Computed values

Within r2SCAN meta-GGA, tetragonal Al1 Ga1 Hg1 S4 (space group I-4, #82) is found to have a distance to the convex hull of 2 meV per atom, an atomization energy per atom of 3.50 eV atom⁻¹, a calculated density of 4.42 g cm⁻³ and a heat of formation with spin-orbit effects included of -0.834 eV atom⁻¹.
monoclinic Co2 Ni1 Pt8 (space group C2/m, #12) was studied in r2SCAN meta-GGA, where its formation energy from the elements equals -0.10 eV atom⁻¹.
SrLa2Ga4 (space group Immm) was studied in r2SCAN meta-GGA (remark: metallic, and in good metals electrons carry most of the heat), where its ratio of bulk modulus to shear modulus equals 1.68, its longitudinal wave speed cL equals 3.99 km s⁻¹, its transverse elastic wave velocity vt equals 2.30 km s⁻¹, its mean sound speed equals 2.56 km s⁻¹, its Debye temp. equals 254 K and its glass limit of κ_lat equals 0.53 W/(m·K).
Within r2SCAN meta-GGA, monoclinic Cs1 Lu1 O8 W2 (space group P2/c, #13) is found to have a W 5d electron count per atom (filled states) of 3.1, a centroid of the occupied W 5d PDOS (E_VBM = 0) of -3.77 eV, an O 2p electron count per atom (filled states) of 4.8 and a centroid of the occupied O 2p PDOS (E_VBM = 0) of -2.13 eV.
Within r²SCAN+SOC, tetragonal Al1 Cr4 V1 (space group P4/mmm, #123) is found to have an orbital magnetic moment of vanadium with spins along c of -0.026 μ_B and an orbital contribution to the V magnetic moment with spins oriented along the a axis of -0.020 μ_B.
GeSbP (space group Pm) was studied in r²SCAN+rVV10, where its 11 component of the elastic stiffness tensor in Voigt notation equals 78.1 GPa, its 12 component of the elastic stiffness tensor in Voigt notation equals 11.9 GPa, its 13 component of the elastic stiffness tensor in Voigt notation equals 14.8 GPa, its 22 component of the elastic stiffness tensor in Voigt notation equals 120 GPa, its 23 component of the elastic stiffness tensor in Voigt notation equals 19.8 GPa and its 33 component of the elastic stiffness tensor in Voigt notation equals 61.1 GPa.
Within r²SCAN+rVV10, orthorhombic Ag1 Cl4 Li1 Sn1 (space group Imma, #74) is found to have a hole effective mass along c of 1.4 m0, a mh* (∥ a) of 3.6 m0 and a b-axis hole effective mass of 4.0 m0.
triclinic C9H9CuIN3 (space group P-1, #2) was studied in r²SCAN+rVV10, where its 11 component of the elastic stiffness tensor in Voigt notation equals 16.2 GPa, its 12 component of the elastic stiffness tensor in Voigt notation equals 10.5 GPa, its 13 component of the elastic stiffness tensor in Voigt notation equals 5.7 GPa, its 22 component of the elastic stiffness tensor in Voigt notation equals 19.8 GPa, its 23 component of the elastic stiffness tensor in Voigt notation equals 10.0 GPa and its 33 component of the elastic stiffness tensor in Voigt notation equals 39.8 GPa.
cubic Li2 O1 (space group Fm-3m, #225) was studied in r2SCAN meta-GGA, where its ratio of bulk modulus to shear modulus equals 1.15, its longitudinal wave speed cL equals 9.53 km s⁻¹, its transverse elastic wave velocity vt equals 6.05 km s⁻¹, its mean sound speed equals 6.65 km s⁻¹, its Debye temp. equals 992 K and its glass limit of κ_lat equals 3.0 W/(m·K).
Within r2SCAN meta-GGA, kappa-phase Hf9Mo4Ge is found to have a G-modulus of 63.7 GPa, a modulus of elasticity in tension of 167 GPa, a Poisson ratio of 0.31, a calculated density of 12.2 g cm⁻³, a hydrostatic bulk modulus of 143 GPa and a universal elastic anisotropy (AU) of 0.13.
Within r2SCAN meta-GGA, cubic In1 Mn1 Pt6 (space group Fm-3m, #225) is found to have a real permittivity ε′ at 633 nm of -3.8 and an imaginary part of the dielectric function at 633 nm of 36.
trigonal Pt2 Sc4 Zn3 (space group P-3m1, #164) was studied in r2SCAN meta-GGA, where its average Bader volume of Sc equals 11.4 Å^3, its average Bader volume of Pt equals 29.5 Å^3 and its average Bader volume of Zn equals 19.4 Å^3.